Calculated properties

YScO4 (No. 8)
functional: Boltzmann equation in r²SCAN
proportion of κL due to wave-like phonon tunnelling at room temperature (Boltzmann equation, r2SCAN): 1.82 %
lattice thermal conductivity anisotropy ratio κ_max/κ_min at room temperature (BTE, r2SCAN): 1.23
lattice contribution to the thermal conductivity along the least conducting axis at room temperature, calculated by solving the BTE with the r²SCAN functional: 11.11 W/mK
mean relative spectral width of the phonon modes at room temperature from Boltzmann transport theory at the r²SCAN level: 1.57 %
lattice thermal conductivity (κxx + κyy + κzz)/3 at room temperature in r2SCAN: 12.34 W/mK

RhLaS3 (No. 62)
functional: r²SCAN+rVV10
theoretical energy band gap: 0.85 eV

Ti5CuGa3 (P63/mcm)
functional: r²SCAN
volume per atom: 15.6 Å³/atom

Al4Mg2Ge5O18 (No. 66)
functional: r²SCAN
volume per atom: 14.8 Å³/atom

Ni2ScSi2 (No. 139), (001) face, spin-unpolarized
functional: r²SCAN
specific surface energy: 1.93 J/m²

Sn2Pt7Tm (No. 139)
functional: r²SCAN
shear modulus: 53 GPa
Young's modulus E: 146 GPa

ZrHgS2 (No. 166)
functional: rev-vdW-DF2
formation energy from the elements: -1.21 eV per atom

Zr4N3 (R-3m)
functional: linear response in r²SCAN
electron-phonon coupling strength: 0.67

BaSrNiWO6 (F-43m)
functional: r²SCAN+U
lowest zone-centre optical mode frequency: 5 cm^-1

CrTiO3(OH) (Pmc21)
functional: r²SCAN+U
bulk modulus B0: 133 GPa

Sc2Sr2O5 (No. 55)
functional: a fit to the RPA's screening (on r²SCAN's bands)
inverse screening length μ: 1.40 Å⁻¹

Al2C (No. 194)
functional: r²SCAN
shear modulus: 102 GPa
Young's modulus E: 243 GPa